GGA-PBE predicts that FePdB2 (Imma, orthorhombic) has a net magnetic moment of 0.20 μB per atom.

GGA-PBE predicts that Sr2NiOsO6 (P4/mmm, tetragonal) has a net magnetic moment of 0.35 μB per atom.